Computed values

## mono-H-terminated Si(111), one H per top-layer Si, etch step (*Si)SiH3 + HF(g) → *SiH + SiH3F(g) (HF breaking the last Si-Si back bond), 1.15 nm² cell
transition-state theory on rev-vdW-DF2//r²SCAN+rVV10 results
remark: r2SCAN+rVV10 missed its lab check on barriers
log10 of the rate per vacant site in s⁻¹ for barrier crossing from the gas phase, 1 Torr and 25 °C: -17.8
log10 of the rate per vacant site in s⁻¹ for barrier crossing from the gas phase, 1 Torr and 250 °C: -9.0
log10 of the rate per vacant site in s⁻¹ for barrier crossing from the gas phase, 1 Torr and 600 °C: -4.3
log10 k (k in s⁻¹) at 25 °C, starting from the adsorbed state: -10.8

## α-cristobalite SiO2(101) surface with 2.4 trimethylsiloxy groups/nm² and 2.4 OH/nm², etch step (*O)Si(CH3)3 + SF4(g) → (*O)SiF(CH3)2 + CH3(SF3)(g) (SF4 replacing CH3), 1.63 nm² cell
transition-state theory on RPBE//r²SCAN+rVV10 results
remark: r2SCAN+rVV10 missed its lab check on barriers; a lower path may exist
log10 of the rate per vacant site in s⁻¹ for barrier crossing from the gas phase, 1 Torr and 25 °C: -44.6
log10 of the rate per vacant site in s⁻¹ for barrier crossing from the gas phase, 1 Torr and 250 °C: -25.2
log10 of the rate per vacant site in s⁻¹ for barrier crossing from the gas phase, 1 Torr and 600 °C: -14.7